Calculated properties

Crystal & Symmetry & Case & Method & Remark & Result \\
\hline
MgGa6Al & No. 123 & - & HSE & doubtful: the k-mesh, or the interpolation on it, may be too coarse & DOS near E_F (about ±0.2 eV) 0.329 states/eV per atom \\
AuAgPd2In2 & P3m1 & +3% biaxial strain in the (0001) plane & TM & - & DOS near E_F (about ±0.2 eV) 0.379 states/eV per atom \\
Mg2Ga2Sn3 & P-1 & - & HSE & - & DOS near E_F (about ±0.2 eV) 0.334 states/eV per atom \\
alpha-chromium & - & +1% biaxial strain in the (001) plane & r²SCAN & - & DOS near E_F (about ±0.2 eV) 0.630 states/eV per atom; avg. Fermi velocity v_F 5.546 10⁵ m/s; energy difference ΔE with respect to the unstrained lattice 4.125 meV atom⁻¹; average in-plane stress (tensile positive) 5.830 GPa \\
Cu2RhAl3 & No. 123 & - & AM05 & - & DOS near E_F (about ±0.2 eV) 0.350 states/eV per atom \\
IrSi (iridium monosilicide) & No. 14 & -1.2% biaxial strain in the (001) plane & r²SCAN+SOC & - & DOS near E_F (about ±0.2 eV) 0.102 states/eV per atom \\
Fe8Ag & No. 139 & -3.6% biaxial strain in the (001) plane & r²SCAN & - & DOS near E_F (about ±0.2 eV) 0.595 states/eV per atom; spin polarization near the Fermi level -57.14 %; maximum spin magnetic moment on a single atom 2.735 Bohr magnetons \\
Au2Ag6Bi & No. 71 & +0.75% shear strain between [100] and [001] & HSE & doubtful & DOS near E_F (about ±0.2 eV) 0.219 states/eV per atom \\
BaSrMgLaTe4 & No. 10 & - & HISS & - & DOS near E_F (about ±0.2 eV) 0.327 states/eV per atom \\
Fe7Ge & No. 225 & on the lattice of Ni7Ge & HSE & - & DOS near E_F (about ±0.2 eV) 0.378 states/eV per atom; spin polarization near the Fermi level -48.46 %; maximum spin magnetic moment on a single atom 3.027 Bohr magnetons \\
Ag3CuRu2 & No. 38 & +1.5% biaxial strain in the (001) plane, other dimensions held & r²SCAN & - & DOS near E_F (about ±0.2 eV) 0.641 states/eV per atom; spin polarization near the Fermi level -51.90 %; maximum spin magnetic moment on a single atom 1.900 Bohr magnetons; energy difference ΔE with respect to the unstrained lattice 6.782 meV atom⁻¹; average in-plane stress (tensile positive) 4.635 GPa \\
Sr2Ga2Bi & No. 65 & +3% biaxial strain in the (001) plane & GGA-PBEsol & - & DOS near E_F (about ±0.2 eV) 0.600 states/eV per atom; energy difference ΔE with respect to the unstrained lattice 7.300 meV atom⁻¹; average in-plane stress (tensile positive) 0.696 GPa \\
TiPt2S3Se3 & No. 156 & -1.6% biaxial strain in the (0001) plane & DFT-LDA & - & DOS near E_F (about ±0.2 eV) 0.133 states/eV per atom \\
Sr2WO4 & No. 139 & - & SCAN & - & DOS near E_F (about ±0.2 eV) 0.309 states/eV per atom \\
Mn5Pt2PdNi2 & No. 123 & - & MS-B86bl & - & DOS near E_F (about ±0.2 eV) 0.371 states/eV per atom; spin polarization near the Fermi level -13.90 %; maximum spin magnetic moment on a single atom 3.945 Bohr magnetons \\
BaCu4P2 & No. 166 & -3% biaxial strain in the (0001) plane & r²SCAN & - & DOS near E_F (about ±0.2 eV) 0.285 states/eV per atom; average in-plane stress (tensile positive) -6.740 GPa \\
VNi & No. 38 & - & r²SCAN & - & DOS near E_F (about ±0.2 eV) 1.363 states/eV per atom; energy relative to the CsCl-type phase -43.54 meV atom⁻¹ \\
Mn2SiGe & P21 & - & HSE & - & DOS near E_F (about ±0.2 eV) 0.300 states/eV per atom; spin polarization near the Fermi level -13.87 %; maximum spin magnetic moment on a single atom 2.804 Bohr magnetons \\
AuGaSeTe & R3m & - & r²SCAN+D3(BJ) & - & DOS near E_F (about ±0.2 eV) 0.621 states/eV per atom \\
BaScB2O6 & No. 148 & -2% uniaxial strain along [1-100] & r²SCAN & - & DOS near E_F (about ±0.2 eV) 0.493 states/eV per atom; energy difference ΔE with respect to the unstrained lattice 2.408 meV atom⁻¹; applied uniaxial stress (σ > 0 for tension) -2.680 GPa \\
GdPd2Si2 & I4/mmm & -4.5% uniaxial strain along [001] & LDA (VWN) & - & DOS near E_F (about ±0.2 eV) 0.493 states/eV per atom; spin polarization near the Fermi level -15.32 %; maximum spin magnetic moment on a single atom 6.944 Bohr magnetons \\
Fe5Sn & No. 164 & -4.5% biaxial strain in the (0001) plane & WC & - & DOS near E_F (about ±0.2 eV) 0.785 states/eV per atom; spin polarization near the Fermi level -21.39 %; maximum spin magnetic moment on a single atom 2.328 Bohr magnetons \\
SrYFe2O5 & P4/mmm & - & LAK & - & DOS near E_F (about ±0.2 eV) 0.147 states/eV per atom; spin polarization near the Fermi level -58.31 %; maximum spin magnetic moment on a single atom 3.959 Bohr magnetons \\
Fe7AlN2 & No. 123 & on the lattice of Fe7InN2 & SCAN & - & DOS near E_F (about ±0.2 eV) 0.541 states/eV per atom; spin polarization near the Fermi level -74.83 %; maximum spin magnetic moment on a single atom 3.097 Bohr magnetons \\
bcc copper & - & at 2 GPa & MS2 & - & DOS near E_F (about ±0.2 eV) 0.304 states/eV per atom; avg. Fermi velocity v_F 10.94 10⁵ m/s \\
PdCu2 & No. 12 & at 16 GPa & HSE & - & DOS near E_F (about ±0.2 eV) 0.243 states/eV per atom \\
Sr2Zn3Ga4Pb & No. 115 & +0.8% uniaxial strain along [110] & GGA-PBEsol & - & DOS near E_F (about ±0.2 eV) 0.335 states/eV per atom; energy difference ΔE with respect to the unstrained lattice 0.315 meV atom⁻¹; applied uniaxial stress (σ > 0 for tension) 0.648 GPa \\
Nb3Ru & No. 223 & +0.5% uniaxial strain along [111] & HSE & - & DOS near E_F (about ±0.2 eV) 0.556 states/eV per atom; energy difference ΔE with respect to the unstrained lattice 0.180 meV atom⁻¹; applied uniaxial stress (σ > 0 for tension) 0.684 GPa \\
MnNi6Ga & No. 123 & -1.6% uniaxial strain along [001] & rMS-RPBEl & - & DOS near E_F (about ±0.2 eV) 0.586 states/eV per atom; spin polarization near the Fermi level -21.04 %; maximum spin magnetic moment on a single atom 3.400 Bohr magnetons \\
IrAg & No. 221 & - & r²SCAN & - & DOS near E_F (about ±0.2 eV) 1.737 states/eV per atom; avg. Fermi velocity v_F 3.459 10⁵ m/s \\
La3ZrIr2Rh2 & No. 99 & - & GGA-PBEsol & - & DOS near E_F (about ±0.2 eV) 0.604 states/eV per atom \\
NdIrAs & No. 109 & - & MS-B86bl & - & DOS near E_F (about ±0.2 eV) 1.924 states/eV per atom; spin polarization near the Fermi level 73.23 %; maximum spin magnetic moment on a single atom 2.947 Bohr magnetons \\